Simulation summary

Calculations on SrNi2Si2N (space group Fmmm) with vdW-DF3-opt1 yield a density of states within about 0.4 eV of the Fermi level of 0.353 states/eV per atom. Calculations on TiFe2Ga (space group Fm-3m) with DFT (PBEsol) yield a density of states within about 0.4 eV of the Fermi level of 0.901 states/eV per atom, a spin polarisation near the Fermi level of -53.62 %, a highest zone-centre vibration of the computed cell of 303.4 cm⁻¹ and a largest spin moment on one atom of 0.579 μB. With DFT-LDA, we obtain for ordered Hf0.5Ti0.5Te3 (space group Pm) a density of states within about 0.4 eV of the Fermi level of 0.368 states/eV per atom and an energy of mixing from HfTe3 and TiTe3 in the P21/m structure of 5.582 meV/atom. With DFT (PBEsol), we obtain for B2 ScCu a density of states within about 0.4 eV of the Fermi level of 0.835 states/eV per atom, a shear modulus (Hill average) of 43.09 GPa, a Young's modulus (Hill average) of 112.8 GPa, an elastic constant C11 of 140.9 GPa, an elastic constant C12 of 76.72 GPa and an elastic constant C44 of 52.47 GPa. Calculations on cadmium diarsenide (space group P-3m1) with hybrid DFT (HSE06) yield a density of states within about 0.4 eV of the Fermi level of 0.292 states/eV per atom. With DFT (r2SCAN), we obtain for MnP-type PtGe (space group Pnma) a density of states within about 0.4 eV of the Fermi level of 0.257 states/eV per atom. With PBEsol+SOC, we obtain for copper(II) sulphide (space group Fm-3m) a density of states within about 0.4 eV of the Fermi level of 0.501 states/eV per atom. With DFT-LDA, we obtain for Sc6B2InSn (space group Fm-3m) a density of states within about 0.4 eV of the Fermi level of 0.707 states/eV per atom, a shear modulus (Hill average) of 69.33 GPa, a Young's modulus (Hill average) of 166.1 GPa, a highest zone-centre vibration of the computed cell of 556.8 cm⁻¹, an energy of mixing from Sc3BSn and Sc3BIn in the Pm-3m structure of -6.784 meV/atom and a Poisson's ratio (Hill average) of 0.198. With DFT (r2SCAN), we obtain for Zr8Pt2AgAu (space group I4/mmm) (-2.4% biaxial strain in the (100) plane, other dimensions held) a density of states within about 0.4 eV of the Fermi level of 0.563 states/eV per atom, an energy relative to the unstrained cell of 22.26 meV/atom and a mean in-plane stress, positive in tension of -7.625 GPa. Calculations on BaCu2Si2N (space group Fmmm) with DFT-LDA yield a density of states within about 0.4 eV of the Fermi level of 0.322 states/eV per atom. Calculations on WAl (space group I41/amd) with MS1 yield a density of states within about 0.4 eV of the Fermi level of 0.318 states/eV per atom and an energy relative to the P4/nmm structure of 62.64 meV/atom. Calculations on Sr2Pt3Zn (space group R-3m) with AM05 yield a density of states within about 0.4 eV of the Fermi level of 0.347 states/eV per atom. With DFT (PBEsol), we obtain for Ag3Cd2BiO6 (space group C2/m) a density of states within about 0.4 eV of the Fermi level of 0.243 states/eV per atom, a shear modulus (Hill average) of 21.52 GPa, a Young's modulus (Hill average) of 60.29 GPa, a Poisson's ratio (Hill average) of 0.401, a longitudinal speed of sound in a polycrystal of 4.133 km/s and a transverse speed of sound in a polycrystal of 1.683 km/s. Calculations on RhPtNi2Cu4 (space group Fmm2) with DFT-LDA yield a density of states within about 0.4 eV of the Fermi level of 1.149 states/eV per atom, a spin polarisation near the Fermi level of -12.91 % and a largest spin moment on one atom of 0.362 μB. Calculations on Ir2Ni (space group P-3m1) with vdW-DF2 yield a density of states within about 0.4 eV of the Fermi level of 1.557 states/eV per atom and a largest spin moment on one atom of 0.000 μB. With DFT (PBEsol), we obtain for MgRuO4Cl (space group C2/m) a density of states within about 0.4 eV of the Fermi level of 0.504 states/eV per atom, a spin polarisation near the Fermi level of 42.25 %, a highest zone-centre vibration of the computed cell of 918.4 cm⁻¹ and a largest spin moment on one atom of 0.400 μB. With HISS, we obtain for SrNbO3 (space group I4/mcm) a density of states within about 0.4 eV of the Fermi level of 0.212 states/eV per atom. With rVV10, we obtain for Ti2PS2 (space group C2/m) a density of states within about 0.4 eV of the Fermi level of 0.495 states/eV per atom. Calculations on VIr3 (space group Pm-3m) with WC yield a density of states within about 0.4 eV of the Fermi level of 0.673 states/eV per atom. With DFT-LDA, we obtain for TaGa (space group P21/m) a density of states within about 0.4 eV of the Fermi level of 0.261 states/eV per atom. With DFT (r2SCAN), we obtain for TaTiRu10 (space group Imm2) a density of states within about 0.4 eV of the Fermi level of 1.015 states/eV per atom, a highest zone-centre vibration of the computed cell of 250.4 cm⁻¹ and an energy of mixing from TaRu5 and TiRu5 in the P-62m structure of 2.522 meV/atom. With SOGGA11, we obtain for Ca6InGaO2 (space group Fm-3m) a density of states within about 0.4 eV of the Fermi level of 0.562 states/eV per atom and a highest zone-centre vibration of the computed cell of 299.0 cm⁻¹. With rMS-RPBEl, we obtain for GeSi5C5Sn (space group P3m1) a density of states within about 0.4 eV of the Fermi level of 0.109 states/eV per atom. Calculations on CaIn2Si2 (space group C2/m) with hybrid DFT (HSE06) yield a density of states within about 0.4 eV of the Fermi level of 0.093 states/eV per atom.